Calculations on SrNiAl3 in Pnma with DFT (r2SCAN) yield an avg. Im ε_inter for λ from 800 to 2500 nm of 36.